Simulation summary

When GaTiHfC (P-3m1, #164) is calculated with GGA-PBEsol, the formation energy from the elements is -0.79 eV atom⁻¹.

When Ca4TeO3 (Pm-3m, #221) is calculated with LDA (remark: doubtful: it includes the strain energy of another functional's geometry), the formation energy from the elements is -2.18 eV atom⁻¹.

We ran rev-vdW-DF2 on BaCaMo2N2 (P-4m2) (remark: doubtful: it includes the strain energy of another functional's geometry) and found that its formation energy from the elements is -0.36 eV atom⁻¹.

When Cu2LiSbS4 (I-42m, #121) is calculated with vdW-DF3-opt1, the formation energy from the elements is -0.53 eV atom⁻¹.

When VMn2 (I4/mmm) is calculated with optB88-vdW, the formation energy from the elements is -0.14 eV atom⁻¹.

We ran r2SCAN+D3(BJ) on GaAsS3Se (P1, #1) (remark: doubtful: it includes the strain energy of another functional's geometry) and found that its formation energy from the elements is -0.38 eV atom⁻¹.

We ran GGA-PBEsol on Sn3TiS6Se2 (R-3m, #166) and found that its formation energy from the elements is -0.60 eV atom⁻¹.

When Zn3Ca2Se4Te (R3m, #160) is calculated with PET-MAD-S 1.6 (machine-learned potential), the formation energy from the elements is -1.14 eV atom⁻¹.

We ran GGA-PBEsol on RuInKH6 (P312, #149) and found that its formation energy from the elements is -0.17 eV atom⁻¹.

We ran HSE on WHf3Ti2C3 (P3m1, #156) and found that its formation energy from the elements is -0.59 eV atom⁻¹.

When Ga2CuCo (I-4m2, #119) is calculated with SCAN (remark: doubtful: it includes the strain energy of another functional's geometry), the formation energy from the elements is -0.10 eV atom⁻¹.

We ran r²SCAN on AlLuO3 (R-3c, #167) and found that its formation energy from the elements is -3.56 eV atom⁻¹.